Task: estimate the PBE+U result for Na2CaVF7 (Imma).
Answer: magnetization M 0.18 μB/atom

Task: estimate the r²SCAN result for monoclinic Ni3Sn2Bi2 (#12) (remark: doubtful: the k-mesh, or the interpolation on it, may be too coarse).
Answer: N(E) within ~0.2 eV of E_F 0.425 states/eV per atom

Q: What does r2SCAN+rVV10 give for Co3NiSi8 (C2/m)?
A: The N(E) within ~0.4 eV of E_F is 0.248 states/eV per atom.

Task: estimate the revPBE+D3(BJ) result for anti-CdCl2-type Cs2O (-1.5% biaxial strain parallel to (0001)).
Answer: directionally averaged hole effective mass (harmonic mean) 2.362 m_e, strain energy 1.532 meV per atom and mean biaxial stress (tension positive) -0.507 GPa